Computed values

At the HSE06 hybrid DFT level, Fe incorporated on the Al sublattice (FeAl) in α-Al2O3 (charge -2, spin 3/2, about C3 symmetry, nucleus: Fe with 6 O at 2.02 to 2.29 Å, part of the defect and with the most spin) (remark: transition-metal guests' couplings missed their lab check; the orbital term is left out, and may be large) shows a principal ⁵⁷Fe hyperfine value (smallest in size) of -14.4 MHz, a principal ⁵⁷Fe hyperfine value (middle in size) of -20.3 MHz, a principal ⁵⁷Fe hyperfine value (largest in size) of -20.3 MHz and a core-polarization part of the isotropic ⁵⁷Fe hyperfine coupling of -29.8 MHz.